Compound  Space group  Case  Functional  Remark  E_f [eV atom⁻¹]  lab value
InGa2SbAs2  P3m1  -  LDA  -  -0.18  -
ordered Mg0.25Zn0.75F2  Immm  -  PBEsol  -  -2.60  -
CoNi4Al3Si2  Amm2  -  BLYP  doubtful: it includes the strain energy of another functional's geometry  -0.39  -
ordered Sn0.5Si0.5  Imm2  -  PET-OMat-S (machine-learned potential)  -  0.14  -
ZrSeTe  P3m1  sheet, 1 layer  LDA  -  -1.10  -
Ag3Pt  Pm-3m  -  PBEsol  -  0.01  -
HgLiTe  Pnma  -  PBE  -  -0.50  -
C54 TiGe2  Fddd  -  vdW-DF2  doubtful: it includes the strain energy of another functional's geometry  0.03  -
vacancy-ordered double perovskite cesium hexachlorostannate(IV)  -  -  LDA  -  -1.76  -
Al12P10SbAs  Amm2  -  LDA  doubtful: it includes the strain energy of another functional's geometry  -0.53  -
ordered Ge0.375Sn0.25Si0.375  Cm  -  PBEsol  -  0.07  -
TaNb5N6  P-62m  -  RPBE  doubtful: it includes the strain energy of another functional's geometry  -1.19  -
lead dibromide (PbBr2)  R-3m  two-dimensional structure, 1 layer  LDA  doubtful: it includes the strain energy of another functional's geometry  -1.07  -
chalcopyrite zinc tin diarsenide  -  -  rev-vdW-DF2  -  -0.14  formation enthalpy -58.6 kJ/mol
rhombohedral BiFeO3  R3c  -  PBE  not the ground state  -1.17  -
Ru3Pt  Imm2  -  r2SCAN+SOC  doubtful: it includes the strain energy of another functional's geometry  0.06  -
NaLiTaNbO6  C2  -  LDA  doubtful: it includes the strain energy of another functional's geometry  -2.91  -
CoCu  P-6m2  -  PW91  doubtful: it includes the strain energy of another functional's geometry  0.17  -
anhydrous sodium sulfate-V  -  -  PBEsol  -  -1.91  formation enthalpy -330.9 kcal/mol, or -2.05 eV/atom (orthorhombic)
HfZr3Sn4Se16  -  two-dimensional structure  PET-MAD-S 1.6 (machine-learned potential)  -  -0.94  -
HfZr2TiO8  Cmm2  -  PBE  -  -3.30  -
HfTaS2Te2  P2/m  -  r2SCAN+rVV10  doubtful: it includes the strain energy of another functional's geometry  -1.10  -
Heusler LiPd2Ge  -  -  PET-MAD-S 1.6 (machine-learned potential)  -  -0.59  -
SiGeO4  P21  -  TPSS  doubtful: it includes the strain energy of another functional's geometry  -2.27  -
scandium orthoaluminate (ScAlO3)  R3c  -  PBE  -  -3.20  -
europium monosulfide (EuS)  Fm-3m  -  r²SCAN  doubtful: it includes the strain energy of another functional's geometry  -2.46  formation enthalpy -443.5 kJ/mol (rock-salt, 298 K)
In6Ga6P9Sb2As  Pm  -  PBE+D3(BJ)  doubtful: it includes the strain energy of another functional's geometry  -0.22  -
Sn3S4TeSe  P3m1  -  MACE-MPA-0 (machine-learned potential)  doubtful: it includes the strain energy of another functional's geometry  -0.29  -
MgB2TiO6  R-3  -  MACE-MPA-0 (machine-learned potential)  -  -2.84  -
InGa3Al2Sb6  P3m1  -  revPBE  doubtful: it includes the strain energy of another functional's geometry  -0.15  -
WMo2S6  Cm  -  MACE-MPA-0+D3(BJ) (machine-learned potential)  -  -0.98  -
CuSb4AlTe8  C2/m  two-dimensional structure, 1 layer  rev-vdW-DF2  -  -0.07  -